Simulation summary

When a (10-10)-oriented hexagonal PbPdYb surface in No. 189 (slab thickness = 20.3 Å) is calculated with DFT-HSE06 (remark: doubtful), the density of states within about 0.2 eV of the Fermi level is 0.428 states/eV per atom. We ran HSE12s on an Al dopant on a Ni site in 2H-NiBaO3 (sublattice concentration 1/6) and found that its theoretical widest gap near the Fermi level is 2.864 eV, its theoretical gap between filled and empty levels is 0.550 eV, its net spin moment of the cell is 1 μB and its largest spin moment on one atom is 0.189 μB. When a S dopant on an O site in tetragonal Rh2CuO4 (sublattice concentration 1/16) is calculated with DFT-PBEsol, the density of states within about 0.4 eV of the Fermi level is 0.858 states/eV per atom, the net spin moment of the cell is 0.000 μB and the largest spin moment on one atom is 0.000 μB. When a neutral H interstitial in Sc4Pt3Ag in R-3m (32-atom cell, from the pure elements) is calculated with DFT-HSE06 (remark: doubtful: it includes the strain energy of another functional's geometry), the formation energy is -0.02 eV. When a (100)-oriented tetragonal Ag2AuSiSe4 surface in No. 121 (slab thickness = 14.4 Å) is calculated with DFT-r2SCAN, the surface energy is 0.28 J/m2. We ran r2SCAN+rVV10 on a P dopant on a S site (site 6 of 7) in monoclinic GeSb4S7 in No. 11 (sublattice concentration 1/28) and found that its largest spin moment on one atom is 0.181 μB. When a Na dopant on a Ca site in tetragonal CaBaTe4 in No. 125 (sublattice concentration 1/8) is calculated with DFT-PBEsol, the substitution energy is 1.66 eV. We ran DFT-PBEsol on CdS in R3m and found that its formation energy is -0.65 eV/atom. In experiments on CdS (P63mc), the formation enthalpy is -144 kJ/mol (298 K). We ran vdW-DF3-opt1 on tetragonal Zn3ZrHfSc in No. 139 (remark: doubtful: it includes the strain energy of another functional's geometry) and found that its energy of mixing from ScZr2Zn3 and ScHf2Zn3 in the P4/mmm structure is 0.458 meV/atom. When a neutral missing P atom (site 2 of 2) in trigonal Pd2P in No. 157 (supercell of 27 atoms, under phosphorus-rich conditions) is calculated with AM05 (remark: doubtful: it includes the strain energy of another functional's geometry), the formation energy is 0.54 eV. When a neutral missing La atom in trigonal Sc2LaNO2 in No. 164 (54-atom supercell, referenced to the pure elements) is calculated with DFT-r2SCAN, the formation energy is 0.96 eV. When a (10-10)-oriented trigonal Pd2Co3Fe surface in No. 164 (slab thickness = 6.8 Å) is calculated with DFT-PBEsol, the work function is 4.88 eV.